Tin replacing antimony (SnSb) in double perovskite Ca2ScSbO6 (1 in 4) was studied in HSE (remark: doubtful: it includes the strain energy of another functional's geometry), where its substitution energy equals 2.79 eV.
Within GGA-PBEsol, SrCuBi in P-6m2 is found to have an incompressibility of 47 GPa.